Task: estimate the optPBE-vdW result for Zr₂Ir₃CuSi₄ (space group P4̄m2, No. 115) (+2% biaxial strain in the (001) plane).
Answer: volume 16.2 Å^3/atom

Q: What does r2SCAN give for HfFeCo₄ (space group F4̄3m, No. 216)?
A: The volume is 12.6 Å^3/atom.

Task: estimate the HSE06 result for HgCoC4N4Se4 (space group I-4) (+1.6% biaxial strain in the (001) plane).
Answer: m_h* (harmonic average over directions) 2.452 m₀, maximum spin magnetic moment on a single atom 2.606 Bohr magnetons, ΔE vs. the undeformed cell 0.639 meV atom⁻¹ and average in-plane normal stress (+ tensile, − compressive) 0.258 GPa

Q: What does WC give for SnPTe₃ (space group P1̄, No. 2) (remark: doubtful: it includes the strain energy of another functional's geometry)?
A: The ΔE vs. P21/m order is 42.18 meV atom⁻¹.

Q: What does MACE-MPA-0 (machine-learned potential) give for TiV2Cr (space group Immm)?
A: The Voigt–Reuss–Hill shear modulus is 38.84 GPa, the Young's modulus E in the Hill approximation is 107.4 GPa, the isotropic Poisson ratio (VRH) is 0.383, the longitudinal wave velocity of the polycrystalline aggregate is 5.776 km/s, the isotropic aggregate V_S is 2.520 km/s and the θ_D from the mean sound velocity is 354.1 K.

Q: What does r2SCAN give for Mo₂Ru₇Co₃ (space group Pm, No. 6)?
A: The smallest first-neighbour distance of molybdenum is 2.584 Å and the distance from Mo to its farthest first-shell neighbor is 2.699 Å.

Q: What does SevenNet-l3i5 (machine-learned potential) give for Ru4Au5 (space group I4/mmm)?
A: The volume is 16.7 Å^3/atom.

Q: What does PBEsol give for K₂SnH₅F (space group I4mm, No. 107)?
A: The ΔE_f is -0.50 eV/atom.

Task: estimate the PBEsol result for CoAu₄Cu₃ (space group Pmmm, No. 47).
Answer: net spin moment 0.20 μB/atom

Task: estimate the rVV10 result for NbMn₂Fe (space group P4/mmm, No. 123).
Answer: bulk elastic modulus 204 GPa

Task: estimate the HSE06 result for V4CuAgGa2 (space group Pm).
Answer: volume 13.9 Å^3/atom

Task: estimate the LAK result for SrCa₄Bi₂O₂ (space group Pmm2, No. 25).
Answer: ΔE_f -1.85 eV/atom

Q: What does PBEsol give for Hf₂C (space group P3̄m1, No. 164)?
A: The DOS within ~0.2 eV of E_F is 0.653 states/eV per atom, the mean Fermi speed is 3.354 10⁵ m/s, the Voigt–Reuss–Hill shear modulus is 70.03 GPa, the Young's modulus E in the Hill approximation is 180.4 GPa, the C11 is 324.6 GPa and the C12 is 52.74 GPa.

Task: estimate the r²SCAN+rVV10 result for Au₅In₂ (space group Cccm, No. 66).
Answer: DOS within ~0.4 eV of E_F 0.295 states/eV per atom

Task: estimate the PET-MAD-S 1.6 (machine-learned potential) result for HfTiGe (space group P6̄2m, No. 189).
Answer: C44 87.34 GPa, isotropic Poisson ratio (VRH) 0.261, longitudinal wave velocity of the polycrystalline aggregate 4.747 km/s, isotropic aggregate V_S 2.700 km/s and θ_D from the mean sound velocity 342.8 K

Q: What does r2SCAN give for CsBi₄Te₆ (space group C2/m, No. 12)?
A: The m_h* (harmonic average over directions) is 0.185 m₀.

Task: estimate the r2SCAN result for MgBeZn₂Se₄ (space group Aem2, No. 39).
Answer: ΔE_f -1.00 eV/atom

Q: What does r2SCAN give for Ta₃CoNi₂Si₃ (space group P3m1, No. 156)?
A: The volume is 15.1 Å^3/atom.

Q: What does PET-OMat-S (machine-learned potential) give for Au₂Sn₃ (space group P6₃/mmc, No. 194)?
A: The lowest zone-center optical phonon frequency (negative if imaginary) is 17.79 cm^-1.

Q: What does r²SCANh give for MnGeI4 (space group C2/m)?
A: The net spin moment is 0.83 μB/atom.

Q: What does MS-B86bl give for Co₅Ru₄Ni (space group P3m1, No. 156) (remark: doubtful: it includes the strain energy of another functional's geometry)?
A: The ΔE_f is 0.15 eV/atom.

Q: What does r2SCAN give for Sr₂Pd₂GeSi (space group P4mm, No. 99)?
A: The crystal density is 5.796 g/cm3, the mean NN distance is 2.752 Å, the lattice parameter along the a axis is 4.433 Å, the lattice parameter c is 7.125 Å and the mean bond length between the Pd site and its 4 nearest neighbours is 2.547 Å.

Q: What does r2SCAN give for B2CSe (space group I-42d)?
A: The ΔE_f is 0.02 eV/atom.

Task: estimate the PBEsol result for Na2CAs2 (space group I4/mmm).
Answer: m_h* (harmonic average over directions) 0.315 m₀ and median energy of optical transitions 2.002 eV